Compound & Symmetry & Method & VBM offset between the two spin channels [eV] & Energy of the other spin channel's band edge above the conduction band minimum [eV] \\
\hline
monoclinic GdSbI₆ & C2 & r2SCAN+rVV10 & 0.02 & 0.32 \\